A neutral interstitial C atom in AlRu$_6$Ti$_5$ in Immm (24-atom cell) was studied in PBEsol, where its density of electronic states g(E) within roughly 0.4 eV on either side of the Fermi level equals 0.403 states/eV per atom.
Within r2SCAN, La substituting for Ta in TaSi2 in P3212 (1 in 9) is found to have a density of electronic states g(E) within roughly 0.4 eV on either side of the Fermi level of 0.271 states/eV per atom.
Within PBEsol, a neutral Ru-on-Ga antisite defect in GaIrMnRu in R3m (32-atom cell) is found to have a density of electronic states g(E) within roughly 0.4 eV on either side of the Fermi level of 0.650 states/eV per atom, a spin polarization near the Fermi level of -1.41 %, a M$_{tot}$ per cell of 1.496 μ_B and a maximum local spin moment of 3.061 μ_B.
Within r²SCAN-L, L12 NbRu$_3$ is found to have a density of electronic states g(E) within roughly 0.4 eV on either side of the Fermi level of 1.119 states/eV per atom.
Within HSE06, Sn substituting for Al (9-fold site) in La3NiAl5 in P31m (1 in 15) is found to have a density of electronic states g(E) within roughly 0.4 eV on either side of the Fermi level of 0.416 states/eV per atom.
Within PBEsol, a Ti dopant on an Al site (next to 8 Al and 3 Mn) in γ2-Al$_8$Mn$_5$ (1 in 16) is found to have a density of electronic states g(E) within roughly 0.4 eV on either side of the Fermi level of 0.661 states/eV per atom, a spin polarization near the Fermi level of -5.53 %, a M$_{tot}$ per cell of 1.432 μ_B and a maximum local spin moment of 1.046 μ_B.
Ni$_2$PdSn$_4$ in C2/m was studied in SG4, where its density of electronic states g(E) within roughly 0.4 eV on either side of the Fermi level equals 0.371 states/eV per atom.
Within HSE06, Sc8C2BiPb3 in Amm2 is found to have a density of electronic states g(E) within roughly 0.4 eV on either side of the Fermi level of 0.420 states/eV per atom and an E$_{mix}$ (ref. Sc$_4$CPb$_2$ and Sc$_4$CBi$_2$, both I4/mmm) of -5.046 meV atom⁻¹.
Within HSE06, neutral interstitial Y in IrYZn in P31m (27-atom cell) (remark: doubtful: a label or description may not fit the structure that was computed) is found to have a density of electronic states g(E) within roughly 0.4 eV on either side of the Fermi level of 0.439 states/eV per atom.
A neutral Ti vacancy (site 1 of 5) in Ti12PtIn3 in P4/mmm (32-atom cell) was studied in r2SCAN, where its density of electronic states g(E) within roughly 0.4 eV on either side of the Fermi level equals 1.241 states/eV per atom.
VRh7 in Fm-3m was studied in WC, where its density of electronic states g(E) within roughly 0.4 eV on either side of the Fermi level equals 1.104 states/eV per atom.
Al$_3$N$_2$Sc$_9$ in P$\bar{3}$m1 was studied in PBEsol, where its density of electronic states g(E) within roughly 0.4 eV on either side of the Fermi level equals 0.753 states/eV per atom.
A Hf dopant on a U site in Si$_3$U in Pm$\bar{3}$m (12.5% Hf) was studied in mBEEF, where its density of electronic states g(E) within roughly 0.4 eV on either side of the Fermi level equals 0.718 states/eV per atom.
Within HSE06, a neutral vacancy on the C sublattice (site 1 of 2) in C$_3$Hf$_8$N$_3$ in P$\bar{1}$ (28-atom cell) is found to have a density of electronic states g(E) within roughly 0.4 eV on either side of the Fermi level of 0.362 states/eV per atom.
A Cl dopant on a B site in B$_2$FeMnSc in I$\bar{4}$m2 (25% Cl) was studied in HSE06, where its density of electronic states g(E) within roughly 0.4 eV on either side of the Fermi level equals 0.282 states/eV per atom, its spin polarization near the Fermi level equals 13.44 %, its M$_{tot}$ per cell equals 8.652 μ_B and its maximum local spin moment equals 2.762 μ_B.
Within vdW-DF3-opt1, a neutral vacancy on the O sublattice in Hf$_4$O in Pm$\bar{3}$m (40-atom cell) is found to have a density of electronic states g(E) within roughly 0.4 eV on either side of the Fermi level of 0.844 states/eV per atom.
MgRh2Ni in I-4m2 was studied in PBEsol (remark: doubtful: the average over energy may be far from the value at the Fermi level itself, and can even change the other way), where its density of electronic states g(E) within roughly 0.4 eV on either side of the Fermi level equals 1.074 states/eV per atom.
A Cl dopant on an O site (site 6 of 8) in Hf$_2$O$_8$TiW in Pm (1 in 16) was studied in LDA (remark: doubtful), where its density of electronic states g(E) within roughly 0.4 eV on either side of the Fermi level equals 0.442 states/eV per atom, its spin polarization near the Fermi level equals 14.97 % and its M$_{tot}$ per cell equals 1.537 μ_B.
Within PBEsol, a Cd dopant on an In site (12-fold site) in Ag$_7$Cu$_2$In$_3$ in Pm (1 in 9) is found to have a density of electronic states g(E) within roughly 0.4 eV on either side of the Fermi level of 0.296 states/eV per atom.
A neutral vacancy on the Ag sublattice (site 3 of 5) in Ag$_5$Al$_4$Cu in Pm (40-atom cell) was studied in HSE06, where its density of electronic states g(E) within roughly 0.4 eV on either side of the Fermi level equals 0.218 states/eV per atom.
BNi$_3$ in I$\bar{4}$2m was studied in HSE06, where its density of electronic states g(E) within roughly 0.4 eV on either side of the Fermi level equals 0.454 states/eV per atom.
A Cd dopant on a Zn site in FeIr$_2$Zn in P4/mmm (1 in 8) was studied in r2SCAN, where its density of electronic states g(E) within roughly 0.4 eV on either side of the Fermi level equals 0.678 states/eV per atom, its spin polarization near the Fermi level equals -0.11 %, its M$_{tot}$ per cell equals 0.158 μ_B and its maximum local spin moment equals 2.944 μ_B.
Within r2SCAN, a neutral vacancy on the Cu sublattice (14-fold site) in Cu$_4$MgTi in P4/mmm (24-atom cell) is found to have a density of electronic states g(E) within roughly 0.4 eV on either side of the Fermi level of 0.489 states/eV per atom, a spin polarization near the Fermi level of 13.70 % and a maximum local spin moment of 0.585 μ_B.
A Bi dopant on a Se site (site 2 of 3) in PdSe$_6$Ta$_2$ in C2/m (1 in 18) was studied in r²SCAN+rVV10, where its density of electronic states g(E) within roughly 0.4 eV on either side of the Fermi level equals 0.267 states/eV per atom.
Within r2SCAN, a Pb dopant on an As site in AsLaPt in P6$_3$/mmc (1 in 12) is found to have a density of electronic states g(E) within roughly 0.4 eV on either side of the Fermi level of 0.260 states/eV per atom.
Within r2SCAN, Cu2Co8Ni in C2/m is found to have a density of electronic states g(E) within roughly 0.4 eV on either side of the Fermi level of 0.748 states/eV per atom, a spin polarization near the Fermi level of -64.39 % and a maximum local spin moment of 1.958 μ_B.
A neutral vacancy on the Ga sublattice (site 2 of 5) in Ga$_5$N$_3$P$_2$ in R3m (30-atom cell) was studied in r2SCAN, where its density of electronic states g(E) within roughly 0.4 eV on either side of the Fermi level equals 0.259 states/eV per atom.
Within BEEF-vdW, a neutral interstitial H atom in Ge$_6$Ir$_4$Y in I$\bar{4}$2m (33-atom cell) is found to have a density of electronic states g(E) within roughly 0.4 eV on either side of the Fermi level of 0.324 states/eV per atom.
A neutral vacancy on the In sublattice in In$_2$PtY$_6$ in P$\bar{6}$2m (27-atom cell) was studied in vdW-DF2, where its density of electronic states g(E) within roughly 0.4 eV on either side of the Fermi level equals 1.446 states/eV per atom.
A neutral Ga interstitial in Ti3GaC in Cmmm (30-atom cell) was studied in r2SCAN (remark: doubtful: the average over energy may be far from the value at the Fermi level itself, and can even change the other way), where its density of electronic states g(E) within roughly 0.4 eV on either side of the Fermi level equals 0.605 states/eV per atom.
A Sb dopant on a Zr site in AlB2-type B$_2$Zr in P6/mmm (1 in 8) was studied in LDA, where its density of electronic states g(E) within roughly 0.4 eV on either side of the Fermi level equals 0.165 states/eV per atom.
Within PBEsol, an As dopant on a Fe site (next to 8 Fe) in D03 AlFe$_3$ (1 in 24) is found to have a density of electronic states g(E) within roughly 0.4 eV on either side of the Fermi level of 1.111 states/eV per atom, a spin polarization near the Fermi level of -16.07 %, a M$_{tot}$ per cell of 40.36 μ_B and a maximum local spin moment of 2.432 μ_B.